## BN, recoiling B atom, hexagonal BN structure, atom with 3 N neighbours, 192 atoms at 0 K, lattice from r2SCAN+rVV10, recoil direction [-0.54 -0.46 1 0.4] (43° from a bond), passing 0.8 Å from the B atom 5.0 Å along the path
r2SCAN molecular dynamics results
maximum PKA displacement at a recoil energy of 11.9 eV: 1.26 Å
maximum PKA displacement at a recoil energy of 14.3 eV: 1.49 Å
maximum PKA displacement at a recoil energy of 17.2 eV: 1.84 Å
maximum PKA displacement at a recoil energy of 20.6 eV: 2.39 Å
maximum PKA displacement at a recoil energy of 24.8 eV: 3.17 Å
maximum PKA displacement at a recoil energy of 29.7 eV: 3.87 Å